Computed values

When a Reᵢ center in diamond cubic elemental silicon (charge -1, spin 1, about Td symmetry, nucleus: Si with 4 Si at 2.35 to 2.36 Å, 8.17 Å from the atom with the most spin, mean of 12 alike) is calculated with PBEsol on HSE06 geometries (remark: sensitive to the k-mesh), the atomic spin population (Voronoi partitioning) is 0.008 electrons.
We ran r2SCAN on HSE06 geometries on Cl on C's site next to interstitial O in 4H-SiC (P63mc) (4H polytype, charge 0, spin 1/2, on the quasi-cubic site of C, about Cs symmetry, nucleus: Si with 4 C at 1.87 to 1.90 Å and 1 Si at 2.59 Å, 2.59 Å from the atom with the most spin, mean of 2 alike) and found that its atomic spin population (Voronoi partitioning) is 0.058 electrons.